Computed values

At the DFT-r2SCAN level, Sr2CaSnTe2Se2 (space group P2/m) shows a mean electronic relative permittivity of 6.882 and a long-wavelength refractive index (mean over directions) of 2.623.